Calculated properties

| Crystal | Space group | Case | Theory | Result |
|---|---|---|---|---|
| MnCrIr6 | P-6m2 | - | r²SCAN | density of states within about 0.4 eV of the Fermi energy 0.851 states/eV per atom; electron spin polarization in an energy window around E$_{F}$ 40.75 %; modulus of rigidity (Hill average) 154.2 GPa; polycrystalline Young's modulus (Hill) 392.1 GPa; largest local magnetic moment (spin contribution) 3.269 μB; E$_{mix}$ (ref. CrIr$_{3}$ and MnIr$_{3}$, both P63/mmc) -3.057 meV per atom |
| Ba$_{3}$ZrTa$_{2}$O$_{9}$ | P4/mmm, no. 123 | neutral point defect Zr$_\text{i}$, 30-atom cell | WC | density of states within about 0.4 eV of the Fermi energy 0.258 states/eV per atom |